With HSE06, we obtain for a neutral C interstitial in TaNi in P4/mmm (32-atom cell, Ni-rich) (remark: doubtful: it includes the strain energy of another functional's geometry) an E_form of -0.05 eV.
With HSE06, we obtain for a (110)-oriented film of TiTaMoIr (about 9 Å thick, with Ni for the outermost Ir) an E_vac − EF of 4.60 eV.
With r2SCAN, we obtain for a magnesium atom occupying a silver lattice site (Mg_Ag) (site 3 of 4) in Pt₃Ag₂ in No. 1 (1 in 12) an energy of substitution of -2.10 eV.
With N12, we obtain for ZrNiGa in No. 189 a DOS within ~0.4 eV of EF of 0.532 states/eV per atom.
Calculations on a lanthanum atom occupying a barium lattice site (La_Ba) in BaO in No. 136 (1 in 16) with PBEsol (remark: doubtful) yield an energy of substitution of -1.11 eV.
Calculations on a (10-10)-oriented Mg₂MnNi₃ surface in No. 194 (8.4 Å film) with r2SCAN yield a surface energy γ of 1.65 J/m².
With r2SCAN+SOC, we obtain for a (001)-oriented B1 ScAs surface (8.1 Å film) a DOS within ~0.2 eV of EF of 0.089 states/eV per atom.
Calculations on a bismuth atom occupying a tin lattice site (Bi_Sn) in Pb₃SnO₆ in No. 148 (1 in 4) with r2SCAN yield an energy of substitution of 2.60 eV.
With r2SCAN+rVV10, we obtain for a vanadium atom occupying a zirconium lattice site (site 2 of 2) in Y₄Zr₃O₁₂ in No. 2 (1 in 6) (remark: doubtful: it includes the strain energy of another functional's geometry) an energy of substitution of 4.02 eV.
Calculations on MgSnO₂ in No. 40 with r2SCAN yield a calculated widest band gap in the vicinity of the Fermi level of 2.528 eV and a calculated energy gap between occupied and unoccupied states of 2.528 eV.
With SCAN+rVV10, we obtain for a tungsten atom occupying a tantalum lattice site (W_Ta) (site 2 of 2) in ZrTa₄C₅ in No. 139 (1 in 20) (remark: doubtful: it includes the strain energy of another functional's geometry) an energy of substitution of 1.95 eV.
With SCAN+rVV10, we obtain for a germanium atom occupying an aluminum lattice site (Ge_Al) in Hf₂RhAl₃ in No. 166 (8.33% Ge) a DOS within ~0.4 eV of EF of 0.688 states/eV per atom.
With HSE06, we obtain for a (010)-oriented SrSiO₃ surface in No. 33 (11.3 Å film) an electron affinity χ of 1.20 eV.
With r2SCAN+D3(BJ), we obtain for the (010) surface of Ta3O7F in Cmmm (16.0 Å film) a calculated smallest valence-to-conduction band gap at the same k-point of 3.049 eV.
With HSE06, we obtain for Zr3TaC2N2 in R-3m a DOS within ~0.2 eV of EF of 0.261 states/eV per atom.
Calculations on the (100) surface of Co6Pd in I4/mmm (6.3 Å film) with r2SCAN yield a DOS within ~0.2 eV of EF of 0.884 states/eV per atom, a near-EF spin polarization of -70.81 % and a maximum local spin moment of 2.123 μB.